## amorphous InGaZnO4 loaded with 3.4 nm⁻² HBr, starting from the bare surface, recoil ejection of Br from the surface, PKA: outermost Br with 1 Br–In bond to the surface, E_PKA = 4.614 eV, direction: outward normal, cell: 1.16 nm², temperature: 0 K, one trajectory
r²SCAN molecular dynamics results
remark: the fragment may still share charge with the slab where its flight was stopped; a learned potential made the glass
kinetic energy of the Br along the normal (at 16.3 fs): 4.10 eV
kinetic energy of the Br along the normal (at 32.8 fs): 3.32 eV
kinetic energy of the Br along the normal (at 50.8 fs): 2.61 eV
kinetic energy of the Br along the normal (at 73.3 fs): 1.96 eV
kinetic energy of the Br along the normal (at 97.3 fs): 1.50 eV
kinetic energy of the Br along the normal (at 124.3 fs): 1.17 eV

## initially bare Si(100), with buckled dimers (p(2×2)), then modified (added Br: 1.7 per nm²), recoil ejection of Br from the surface, kick along the outward normal to the Br atom, which has 1 Br-Si bond to the surface and is outermost, 1.18 nm² cell at 0 K, one trajectory after a recoil of 4.976 eV
r²SCAN molecular dynamics results
kinetic energy of the Br along the normal (at 16 fs): 4.13 eV
kinetic energy of the Br along the normal (at 34.28 fs): 2.94 eV
kinetic energy of the Br along the normal (at 52.32 fs): 2.05 eV
kinetic energy of the Br along the normal (at 80.14 fs): 1.21 eV
kinetic energy of the Br along the normal (at 111.94 fs): 0.88 eV
kinetic energy of the Br along the normal (at 147.71 fs): 0.71 eV